Formula & Symmetry & Case & Functional & Result \\
\hline
SnHfO$_3$ & R3m & - & GGA-PBEsol & lowest optical phonon at the zone centre (negative if imaginary) 123.0 cm⁻¹; mean electronic relative permittivity 5.821; mean lattice thermal conductivity at 300 K 5.010 W/(m K); lattice thermal conductivity across the c axis at 300 K 5.524 W/(m K); lattice thermal conductivity along the c axis at 300 K 3.982 W/(m K); mean lattice thermal conductivity at 300 K with a single isotope of each element 5.044 W/(m K) \\
ScSb$_2$Se$_2$S$_2$Br & C2/m & uniaxial strain ∥ [010]: -2% & rVV10 & lowest optical phonon at the zone centre (negative if imaginary) 47.08 cm⁻¹ \\
Zn$_4$InGaO$_7$ & P6$_3$/mmc & - & r2SCAN meta-GGA & lowest optical phonon at the zone centre (negative if imaginary) 26.32 cm⁻¹; mean electronic relative permittivity 4.152; long-wavelength refractive index (mean over directions) 2.038 \\
2H-SiGe & - & - & r2SCAN meta-GGA & lowest optical phonon at the zone centre (negative if imaginary) 79.15 cm⁻¹ \\
Ti$_4$Cd$_3$ & P6/mmm & - & GGA-PBEsol & lowest optical phonon at the zone centre (negative if imaginary) 64.57 cm⁻¹ \\
Ge5Si3 & Cm & -2% biaxial strain in the (010) plane & r2SCAN meta-GGA & lowest optical phonon at the zone centre (negative if imaginary) 72.30 cm⁻¹ \\
PtPdSi$_4$ & P4/mmm & - & HISS & lowest optical phonon at the zone centre (negative if imaginary) 71.64 cm⁻¹ \\
3R β-CuCNS & - & - & GGA-PBEsol & lowest optical phonon at the zone centre (negative if imaginary) 129.3 cm⁻¹; mean electronic relative permittivity 4.996; long-wavelength refractive index (mean over directions) 2.235; birefringence (extraordinary less ordinary index) 0.581 \\